DFT results

DFT-r2SCAN predicts that the niobium platinum germanide NbPtGe in No. 62 has a net moment of 0.0 μB per atom.

DFT-r2SCAN predicts that the scandium hafnium silicide ScHf3Si4 in No. 6 has a net moment of 0.0 μB per atom.

r²SCAN+rVV10 gives Si2TeS2 in No. 9 a net moment of 0.0 μB per atom.

DFT-r2SCAN predicts that bismuth zinc oxyborate (Bi2ZnB2O7) in No. 32 has a net moment of 0.0 μB per atom.

optB86b-vdW gives Ca2Ga in C2/m a net moment of 0.0 μB per atom.

DFT-r2SCAN predicts that the hafnium niobium carbide HfNb2C2 in No. 166 has a net moment of 0.0 μB per atom.

DFT-r2SCAN gives the aluminum zirconium selenide AlZr4Se8 in No. 216 a net moment of 0.0 μB per atom.

r²SCAN+rVV10 predicts that LiSn intermetallic in No. 227 has a net moment of 0.0 μB per atom.

r²SCAN+rVV10 predicts that the potassium barium bismuth oxide KBa3Bi4O12 in No. 25 has a net moment of 0.0 μB per atom.

DFT-r2SCAN predicts that the magnesium iridium antimonide MgIrSb in No. 216 has a net moment of 0.0 μB per atom.

DFT-r2SCAN predicts that YZr3N4 in R-3m has a net moment of 0.0 μB per atom.

DFT-r2SCAN predicts that Sr2Cu15Zn2 intermetallic in No. 166 has a net moment of 0.0 μB per atom.